{"formula": "bare Pt(111)", "case": "reaction H2O → OH* + H* (dissociative adsorption), 1.07 nm² cell", "xc": "r2SCAN+rVV10", "remark": "its electronic state is in doubt", "d(H–O) at the TS (bond cleaved) [angstrom]": 1.62, "lower bound on the TS imaginary frequency [cm-1]": 520}